Computed values

Crystal  Space group  Case  Theory  Remark  Result
tetragonal W2VSi6  #139  Ta_{V}, 1 out of 4  rev-vdW-DF2  -  mean density of states in a window of roughly ±0.4 eV centred on E_F 0.245 states/eV per atom
trigonal Sn6Cu3Co  #156  -  PBEsol  -  enthalpy of formation 0.0 eV atom⁻¹
monoclinic NiCo2Ru2Si10  #12  -  PBEsol  -  mean density of states in a window of roughly ±0.4 eV centred on E_F 0.296 states/eV per atom; polycrystalline shear modulus in the Voigt-Reuss-Hill approximation 64.06 GPa; Hill Young's modulus E_H 172.5 GPa; Poisson's ratio (Voigt–Reuss–Hill average) 0.346; polycrystalline longitudinal sound velocity 7.059 km/s; transverse acoustic velocity v_T in polycrystalline form 3.423 km/s
perovskite GaYO3  -  La_{Y}, 1 out of 8  HSE06  -  lattice parameter a 5.531 Å; lattice constant b 7.573 Å; lattice constant c 5.284 Å; average nearest-neighbor distance at the 8-coordinate dopant site 2.518 Å; change in cell volume per atom 1.143 %
BaIrRh2In4  R-3m  (10-10) surface, 3.9 Å film  PBEsol  -  surface energy per unit area 1.1 J/m^2
purple plague (Al2Au)  -  Pt_{Al}, 1 out of 16  r²SCAN  -  substitution energy E_sub 0.8 eV
monoclinic W5Ti3  #12  neutral Ti_{W} (next to 4 Ti and 4 W), tungsten-rich, 24 atoms/cell  PET-MAD-S 1.6 (machine-learned potential)  -  formation energy 0.3 eV
monoclinic SrPSe3  #14  Bi_{Se} (site 2 of 3), 1 out of 24  HSE06  -  lattice parameter a 7.172 Å; lattice constant b 7.911 Å; lattice constant c 11.97 Å; average distance from the dopant site to its nearest neighbor 2.661 Å; change in cell volume per atom 1.293 %
tetragonal Fr2AsOF5  #107  (100) slab, 9.5 Å slab  SCAN  -  conduction band minimum below the vacuum level 2.2 eV
hexagonal Ga2S3  P61  As substituting for S (site 1 of 3), 1 in 18  HSE06  -  substitution energy E_sub 2.0 eV
trigonal Pb6Se5Te  #164  (10-10) slab, 11.3 Å slab  r²SCAN  -  ⟨d_NN⟩ 2.897 Å; geometric slab thickness excluding atomic radii 10.01 Å; min. internuclear distance 2.776 Å
monoclinic RbCsHOCl  #8  (010) slab, 6.5 Å slab  r²SCAN  -  ionisation energy 4.6 eV
monoclinic Rh2CrTe4  #12  (001) slab, 11.8 Å slab  HISS  -  mean density of states in a window of roughly ±0.2 eV centred on E_F 0.258 states/eV per atom; electron spin polarization in an energy window around E_F 31.99 %; highest spin magnetic moment among all atomic sites 3.566 μB
tetragonal Pd2Te  #139  -  r²SCAN+rVV10  -  enthalpy of formation -0.3 eV atom⁻¹
Al5BN3As3  P3m1  neutral Al vacancy (site 5 of 5), 48-atom cell  HSE12s  -  mean density of states in a window of roughly ±0.4 eV centred on E_F 0.063 states/eV per atom
hexagonal SnY2N  #194  (11-20) slab, 8.7 Å slab  HSE06  doubtful: it includes the strain energy of another functional's geometry  surface energy per unit area 1.2 J/m^2
trigonal Cr3Nb2Ta2  #156  -  PET-OMat-S (machine-learned potential)  -  polycrystalline shear modulus in the Voigt-Reuss-Hill approximation 81.91 GPa; Hill Young's modulus E_H 218.0 GPa; max. Γ phonon freq. (computed cell) 308.7 1/cm; Ta4Cr3–Nb4Cr3 mixing energy (P6/mmm endmembers as reference) 0.023 meV atom⁻¹; Poisson's ratio (Voigt–Reuss–Hill average) 0.331; polycrystalline longitudinal sound velocity 5.497 km/s
tetragonal Al5V4  #139  (001) slab, 3.5 Å slab  r²SCAN+rVV10  -  workfunction 4.4 eV
tetragonal Ga2CuLaMg  #119  (100) slab, 4.3 Å slab  SG4  -  mean density of states in a window of roughly ±0.2 eV centred on E_F 0.863 states/eV per atom
tetragonal Al2CuPtRu2  #123  (110) slab, 4.3 Å slab  PBEsol  -  surface energy per unit area 2.0 J/m^2
orthorhombic GaAgSe2  -  -  r²SCAN+SOC  -  CBM effective mass 0.10 m₀
MgSc2N  P63/mmc  (11-20) surface, 8.0 Å film  HSE06  -  workfunction 3.3 eV
tetragonal Al4PdPt3Ca2  #115  neutral V_{Pt} (4-fold site), 40-atom supercell, referenced to the pure elements  r²SCAN+D3(BJ)  -  formation energy 2.4 eV
orthorhombic YAsSe  #62  (010) slab, 9.6 Å slab  WC  -  workfunction 4.7 eV
tetragonal Al2AuBaGe  #107  -  OFR2  doubtful: it includes the strain energy of another functional's geometry  enthalpy of formation -0.6 eV atom⁻¹
rhombohedral In2ScNaCl6  #146  neutral In_{i}, 30-atom supercell  PBEsol  doubtful  net spin magnetization integrated over the cell 0.333 μB; highest spin magnetic moment among all atomic sites 0.049 μB
MgCr5Se8  F-43m  -  r²SCAN  -  total magnetic moment per atom 1.1 μB/atom
cubic IrNb3  #223  Ni_{Ir}, 1 out of 8  r²SCAN+rVV10  -  substitution energy E_sub 1.8 eV
Zr  Fm-3m  Ti substituting for Zr, 1 in 27  PBEsol  -  mean density of states in a window of roughly ±0.4 eV centred on E_F 1.408 states/eV per atom
cubic antiperovskite SnBa3O  -  -  AM05  -  polycrystalline shear modulus in the Voigt-Reuss-Hill approximation 27.64 GPa; Hill Young's modulus E_H 67.46 GPa; second-order elastic constant C11 75.07 GPa; second-order elastic constant C12 22.80 GPa; second-order elastic constant C44 28.69 GPa; Poisson's ratio (Voigt–Reuss–Hill average) 0.221
trigonal SnFe2Ba3O9  #164  -  HSE06  -  max. Γ phonon freq. (computed cell) 718.0 1/cm; highest spin magnetic moment among all atomic sites 3.730 μB
rhombohedral AlCu5AgPt  #160  Mg_{Ag}, 1 out of 4  MACE-MPA-0 (machine-learned potential)  -  substitution energy E_sub -1.2 eV